{"formula": "CoPtAl5", "sg": "Cm", "xc": "GGA-PBEsol", "mean distance d_avg of the 12 nearest atoms from the Pt site [angstrom]": 2.760}
{"formula": "Co3Pt2", "sg": "C2/m", "xc": "GGA-PBEsol", "mean distance d_avg of the 12 nearest atoms from the Pt site [angstrom]": 2.613}
{"formula": "monoclinic PtRu2", "sg": "C2/c", "xc": "GGA-PBE", "mean distance d_avg of the 12 nearest atoms from the Pt site [angstrom]": 2.729}
{"formula": "monoclinic Al2CuPt", "sg": "P2/m", "xc": "GGA-PBEsol", "mean distance d_avg of the 12 nearest atoms from the Pt site [angstrom]": 2.706}